{"compound": "TaC (tantalum(IV) carbide)", "space_group": "Fm-3m", "system": "Zn atom occupying a C lattice site", "method": "optB86b-vdW on r²SCAN geometries", "remark": "not checked against measurements", "solution energy (against bulk Zn and diamond) [eV]": 4.09}
{"compound": "gaseous [(CuBr)2]⁺", "system": "doublet, cation of: copper monobromide dimer", "method": "ωB97X-D3(BJ)", "harmonic wavenumber (mode 1 of 6 in ascending order) [cm-1]": 43, "harmonic wavenumber (mode 2 of 6 in ascending order) [cm-1]": 115, "harmonic wavenumber (mode 3 of 6 in ascending order) [cm-1]": 172, "harmonic wavenumber (mode 4 of 6 in ascending order) [cm-1]": 222, "harmonic wavenumber (mode 5 of 6 in ascending order) [cm-1]": 264, "harmonic wavenumber (mode 6 of 6 in ascending order) [cm-1]": 280}
{"compound": "cesium–lutetium neutral-atom pair in isolation", "system": "unrestricted formalism, lowest electronic state obtained", "method": "scalar-relativistic Hartree-Fock", "remark": "unlike r2SCAN's", "net number of unpaired spins (1.6 Å apart)": 2}
{"compound": "(111)-oriented CoSi2 with a bare surface ending in the atomic planes Si, Co, Si", "system": "surface Si atom (bonded to 3 Co and 3 Si, and to Al of the adsorbate; 0.1 Å below the adsorbate-free surface's top heavy atom) beside intact adsorbed AlMe3, 0.91 nm⁻² coverage", "method": "r²SCAN+rVV10", "remark": "at best metastable, as a reacted form is lower", "shortest bond length Si-Co [Å]": 2.22, "longest bond length Si-Co [Å]": 2.28, "shortest bond length Si-Si [Å]": 2.55, "longest bond length Si-Si [Å]": 2.56, "bond length Si-Al (to the adsorbate) [Å]": 2.54}
{"compound": "gaseous SnMe3(CF3)", "system": "name: trimethyl(trifluoromethyl)tin", "method": "B2GP-PLYP-D3(BJ)//ωB97X-D3(BJ)", "remark": "not checked against measurements; the ion is at best metastable; a dipole-bound anion wouldn't show in this basis", "adiabatic electron affinity [eV]": -0.13}
{"compound": "the gas-phase ion-pair formation e⁻ + RhCp(CO)2 → RhCp(CO)⁻ + CO⁺ + e⁻", "method": "B2GP-PLYP-D3(BJ)//ωB97X-D3(BJ)", "remark": "not checked against measurements", "thermochemical threshold energy at 0 K [eV]": 14.92}
{"compound": "AuCu3-type ScGa3", "system": "monocrystalline, zero surface specularity, mean over crystallographic orientations", "method": "r²SCAN + a Boltzmann size-effect model", "remark": "not checked against measurements; its bulk resistivity comes from a calculation that missed its lab check", "square-wire resistivity at 295 K (5 nm wide) [μΩ cm]": 30.9, "square-wire resistivity at 295 K (10 nm wide) [μΩ cm]": 21.6, "square-wire resistivity at 295 K (20 nm wide) [μΩ cm]": 16.9, "square-wire resistivity at 295 K (50 nm wide) [μΩ cm]": 14.2}
{"compound": "reaction Ru(C2H5)Cp(CO)2(g) + (CH3)3CNH2(g) → Ru(s) + 5 C2H4(g) + HCN(g) + 2 CO(g)", "method": "optB88-vdW//rev-vdW-DF2", "remark": "this method missed its lab check, putting depositions too far uphill", "electronic reaction energy [eV]": 6.39, "reaction free energy with each gas at 1 bar (200 °C) [eV]": 1.31, "reaction free energy with each gas at 1 bar (300 °C) [eV]": 0.37, "reaction free energy with each gas at 1 bar (400 °C) [eV]": -0.56}
{"compound": "H3O⁺-mediated hydrolysis of the Si–C bond of the SiC or SiCO model cluster SiF3-CH(SiH3)2 in water", "system": "3 additional explicit water molecules, 1 M etchant, associative mechanism", "method": "LC-ωPBE-D3(BJ)/SMD//B3LYP-D4", "remark": "this method missed its lab check; the change with temperature is unreliable; probably too high, as the hydronium must stay beside the bond", "log10 of the Eyring rate per bond in s⁻¹ (80 °C, 1 mol/L of etchant)": -16.5, "log10 of the Eyring rate per bond in s⁻¹ (160 °C, 1 mol/L of etchant)": -13.2}
{"compound": "gas-phase reaction TeCl(NiPr2) → TeCl + NiPr2", "method": "a collision-limit estimate on PBE0-D3(BJ)", "remark": "not checked against measurements; spin-orbit coupling is treated only roughly", "log10 of an upper bound on the high-pressure rate constant in s⁻¹ (200 °C)": -2.0, "log10 of an upper bound on the high-pressure rate constant in s⁻¹ (300 °C)": 1.7, "log10 of an upper bound on the high-pressure rate constant in s⁻¹ (400 °C)": 4.2}
{"compound": "gaseous Zn(OSiMe3)", "system": "name: (trimethylsiloxo)zinc", "method": "ωB97X-D3(BJ)", "Zn-O distance [Å]": 1.803}
{"compound": "Rh/1H-MoSe2 free-standing monolayer with a four-Se vacancy cluster made of two adjacent empty columns (one Rh atom)", "system": "relaxed adsorption geometry", "method": "r²SCAN+rVV10", "Bader charge of Rh [e]": -0.23, "Hirshfeld moment of Rh [μB]": 0.23, "net spin moment [μB]": 1, "shortest Rh-Mo distance [Å]": 2.35, "shortest Rh-Se distance [Å]": 2.54}
{"compound": "N-terminated (10-11) surface of epsilon-phase TaN containing one Cl-on-Ta point defect at a depth of 3.7 Å", "system": "optimized geometry has Cl off its nominal site", "method": "RPBE on rescaled rev-vdW-DF2 geometries", "remark": "the same calculation in rev-vdW-DF2 missed its lab check on pure metals; metastable, as a structure with a displaced host atom lies over 1 eV lower", "substitution energy (Cl taken from gaseous HCl minus ½ H2, Ta returned to solid Ta) [eV]": 7.50}
{"compound": "wurtzite AlN with Mg on 8.33% of the cation sites and Ta on 4.17% of the cation sites", "system": "stress-free, one quasi-random Al42Mg4Ta2N48 cell", "method": "r²SCAN+rVV10", "remark": "this method missed its lab check", "electromechanical coupling kt² [%]": 9.3}
{"compound": "SiH3(NEt2) adsorbed on hydroxylated anatase TiO2(001), with 4.7 terminal OH per nm²", "system": "undissociated, 0.78 molecules/nm²", "method": "r²SCAN+rVV10", "remark": "the real surface's reconstruction is left out; at best metastable, as a reacted form is lower in r2SCAN+rVV10", "deformation energy of the surface [eV]": 1.50, "deformation energy of the adsorbate [eV]": 2.53, "interaction energy of the deformed adsorbate and surface [eV]": -4.97, "nonlocal dispersion term of the adsorption energy [eV]": -0.62}
{"compound": "aqueous half-reaction [Ru(C4H4O6)(H2O)4]⁺ + e⁻ ⇌ [Ru(C4H4O6)(H2O)3] + H2O", "system": "ligand, in any protonation state: L-tartrate", "method": "PBE0-D3(BJ)/SMD//B3LYP-D4 with 12 explicit outer waters", "remark": "the method's mean absolute error on like measurements is 0.19 V; a structure keeps a stray imaginary mode", "standard reduction potential vs SHE [V]": -0.22}
{"compound": "α-Al2O3", "space_group": "R-3c", "system": "N on O's site next to interstitial Cu, in its lowest form at each charge", "method": "r2SCAN", "remark": "the supercell may bias an open shell's anisotropy; not checked against measurements", "lowest principal value of the elastic dipole (positive if it expands the crystal) (charge +2, Fermi level at the valence band top) [eV]": 9.5, "middle principal value of the elastic dipole (positive if it expands the crystal) (charge +2, Fermi level at the valence band top) [eV]": 10.7, "highest principal value of the elastic dipole (positive if it expands the crystal) (charge +2, Fermi level at the valence band top) [eV]": 41.7}
{"compound": "clean Rh(111)", "system": "C atom (bonded to H and 2 C, and to Rh of the surface; one of 2 alike) of intact adsorbed pyrrole, 1.01 nm⁻² coverage", "method": "RPBE ΔSCF on r²SCAN+rVV10 geometries", "remark": "its lab check passed, but had no case like this", "core-level C 1s binding energy (from the Fermi level, calibrated to one measured line) [eV]": 284.49}
{"compound": "Si(CH3)3(OCH(CH2N(CH3)2)(CH3)) adsorbed on Ni(111)", "method": "rev-vdW-DF2", "shortest bond from adsorbate N to surface Ni [Å]": 2.13, "C-C bond length within the adsorbate [Å]": 1.53, "longest C-N bond length within the adsorbate [Å]": 1.50, "C-O bond length within the adsorbate [Å]": 1.42, "O-Si bond length within the adsorbate [Å]": 1.68, "longest Si-C bond length within the adsorbate [Å]": 1.88}
{"compound": "H-terminated Si(100)-(2×1) (one H per dimer atom)", "system": "surface Si atom (bonded to 3 Si, and to Al of the adsorbate; level with the adsorbate-free surface's top heavy atom) beside the adsorbed product of the step Si-H* + AlCl3 → Si-AlCl2* + HCl, 0.85 nm⁻² coverage", "method": "r²SCAN ΔSCF on r²SCAN+rVV10 geometries", "remark": "its lab check passed, but had no case like this; the product may have lower forms", "core-level Si 2p3/2 binding energy (from the vacuum level of the adsorbate-free surface, calibrated to one measured line) [eV]": 103.88, "core-level Si 2p3/2 binding-energy shift (relative to the substrate's own line) [eV]": 0.03, "initial-state part of the Si 2p3/2 shift (relative to the substrate's own line) [eV]": -0.07, "final-state (screening) part of the Si 2p3/2 shift (relative to the substrate's own line) [eV]": 0.10}
{"compound": "5-layer stack of MoS2 in AbA BcB CbC AcA CaC stacking", "system": "site order: bottom to top, uppercase = anion", "method": "r²SCAN+rVV10", "remark": "not checked against measurements", "valence band maximum relative to the vacuum above (at Γ) [eV]": -5.484, "share of the valence band maximum on layer 1 from the bottom [%]": 6, "share of the valence band maximum on layer 2 from the bottom [%]": 31, "share of the valence band maximum on layer 3 from the bottom [%]": 40, "share of the valence band maximum on layer 4 from the bottom [%]": 19, "share of the valence band maximum on layer 5 from the bottom [%]": 3}
{"compound": "diffusion of the Si self-interstitial along the (011) twin boundary in MnP-type NiSi", "method": "r2SCAN", "remark": "not checked against measurements; the defect's lowest form includes an antisite, and might come apart", "migration barrier (along [100]) [eV]": 0.91, "migration barrier (along [01-1]) [eV]": 0.88, "migration barrier in the easiest direction minus the bulk's [eV]": -0.27, "migration barrier in the easiest direction minus the bulk's, plus the segregation energy [eV]": -0.79}
{"compound": "amorphous HfO2 with 6.7 OH per nm²", "system": "reaction O-H* + Hf(NMe2)4 → O-Hf(NMe2)3* + HNMe2 (Hf(NMe2)4 = tetrakis(dimethylamido)hafnium) at a full inhibitor layer of methanethiol (bound by MeSH + OH* → CH3S* + H2O; 3.3 per nm²), less one molecule per cell,, 1.19 nm² cell, gas at 10 Pa", "method": "transition-state theory on ωB97M-V//r²SCAN+rVV10", "remark": "not checked against measurements; one patch of a glass that a learned potential made; with estimated vibrations", "Arrhenius activation energy of the reaction from the adsorbed state (250 °C) [eV]": 0.03, "log10 of the rate constant of the reaction from the adsorbed state in s⁻¹ (250 °C)": 11.9, "log10 of the reverse rate constant in s⁻¹ (250 °C)": 11.1, "log10 of the reaction probability per collision (250 °C)": 0.0}
{"compound": "SiH4 adsorbed on bare InP(110)", "system": "coverage 0.68 per nm², intact", "method": "r²SCAN+rVV10", "remark": "this method missed its lab check", "adsorption energy (negative if bound) [eV]": -0.36}
{"compound": "niobium-doped SnO2 (P42/mnm) with [Nb_Sn] = 8.6×10²⁰ cm⁻³ (3.12% of that sublattice)", "system": "periodic dopants in charge state q = 0, undoped lattice parameters from r2SCAN, w/o SOC", "method": "r2SCAN", "remark": "not checked against measurements; its carriers are neither clearly free nor bound", "mean energy of the minority-spin Nb d level in the conduction band (above the valence band edge) [eV]": 3.98, "bottom of the minority-spin Nb d level in the conduction band (above the valence band edge) [eV]": 3.55, "top of the minority-spin Nb d level in the conduction band (above the valence band edge) [eV]": 4.26, "filling of the minority-spin Nb d level in the conduction band [%]": 0.0, "share on Nb of the minority-spin Nb d level in the conduction band [%]": 66}
{"compound": "N_O defect in a-In-Ga-O (In/Ga = 3/1)", "system": "for EF at the conduction band minimum and ½N2 and ½O2 reservoirs, at the oxygen site formerly bound to gallium at 1.84 and 1.98 Å and indium at 2.24 and 2.43 Å", "method": "r2SCAN", "remark": "a learned potential made the glass; not checked against measurements, and a related check on crystals missed; a single hole may be bound too weakly; one site in one model", "formation energy (charge 0) [eV]": 4.59}
{"compound": "gas-phase dissociative electron attachment e⁻ + SnH3(NHMe) → SnH3⁻ + NHMe", "method": "B2GP-PLYP-D3(BJ)//ωB97X-D3(BJ)", "remark": "not checked against measurements", "thermochemical threshold energy at 0 K [eV]": 1.00}
{"compound": "the gas-phase reaction SeEt2 → SeEt + Et", "method": "a collision-limit estimate on ωB97M(2)//PBE0-D3(BJ)", "remark": "not checked against measurements", "log10 of an upper bound on the high-pressure rate constant in s⁻¹ (200 °C)": -10.1, "log10 of an upper bound on the high-pressure rate constant in s⁻¹ (300 °C)": -4.8, "log10 of an upper bound on the high-pressure rate constant in s⁻¹ (400 °C)": -1.1}
{"compound": "CH3CH(CH2)NCHCNC(CH2)CH3* on the Ni-terminated δ-Ni2Si(100) surface (axes b < a < c)", "method": "rev-vdW-DF2", "net Bader charge on the adsorbate [e]": -1.19, "work function change on adsorption (one adsorbate per 1.57 nm²) [eV]": -0.68, "highest harmonic wavenumber of the adsorbate [cm-1]": 3103}
{"compound": "H-terminated Ge(100)-(2×1) (one H per dimer atom)", "system": "band of the symmetric N-C stretch of CH3 bonded to N (mixed with the rock of CH3 bonded to N; 3 modes per cell) at the reacting site after the step Ge-H* + Hf(NMe2)4 → Ge-Hf(NMe2)3* + HNMe2, cell area 1.3 nm²", "method": "PBEsol", "remark": "the product may have lower forms", "mean length of the stretching bonds [Å]": 1.446}
{"compound": "rhombohedral lanthanum aluminium oxide", "system": "H interstitial defect, global-minimum configuration found for each charge state", "method": "DD-r²SCAN", "remark": "rough, as the host's stress is far from linear; not checked against measurements", "pressure coefficient of the transition level's height above the valence band (+1/-1) [meV/GPa]": 7, "pressure coefficient of the transition level's depth below the conduction band (+1/-1) [meV/GPa]": -15}
{"compound": "gas-phase reaction [AlH2Cl]2 → 2 AlH2Cl", "method": "a collision-limit estimate on ωB97M-V//PBE0-D3(BJ)", "remark": "not checked against measurements", "log10 of an upper bound on the high-pressure rate constant in s⁻¹ (200 °C)": 3.9, "log10 of an upper bound on the high-pressure rate constant in s⁻¹ (300 °C)": 6.2, "log10 of an upper bound on the high-pressure rate constant in s⁻¹ (400 °C)": 7.8}